Computed values

Crystal	Symmetry	Theory	Result
Ra(H2S)(SH)2	Pmc21	r2SCAN+rVV10	c-axis electron effective mass 0.44 m_e; m_e* along a 0.50 m_e; effective mass of electrons along the crystallographic b axis 0.82 m_e
CsCuThSe3	Cmcm	r2SCAN+rVV10	m_e* along a 0.52 m_e; effective mass of electrons along the crystallographic b axis 1.6 m_e; c-axis electron effective mass 1.7 m_e